| Crystal | Space group | Theory | Density of states within about 0.4 eV of the Fermi level [states/eV per atom] |
|---|---|---|---|
| TaV4Cr | F-43m | LDA | 0.792 |